First-principles data

Task: estimate the PET-OMat-S (machine-learned potential) result for Mn₂FeNi₃ in No. 47 (+2.25% shear strain between [010] and [100]).
Answer: elastic strain energy 1.892 meV atom⁻¹ and shear component of the stress tensor 2.266 GPa

Task: estimate the LDA result for K₂Te in No. 225 (-1% biaxial strain in the (110) plane).
Answer: elastic strain energy 0.732 meV atom⁻¹ and average in-plane stress (σ_xx + σ_yy)/2 (tensile > 0) -0.291 GPa

Task: estimate the EAM (force field) result for Co₃Cu₄Pt in No. 156 (+1.6% biaxial strain in the (0001) plane).
Answer: elastic strain energy 5.038 meV atom⁻¹ and average in-plane stress (σ_xx + σ_yy)/2 (tensile > 0) 4.102 GPa

Q: What does PBE+D3(BJ) give for Ga4TeSe2S in P3m1 (-3.6% biaxial strain in the (0001) plane, other dimensions held)?
A: The elastic strain energy is 24.89 meV atom⁻¹ and the average in-plane stress (σ_xx + σ_yy)/2 (tensile > 0) is -4.811 GPa.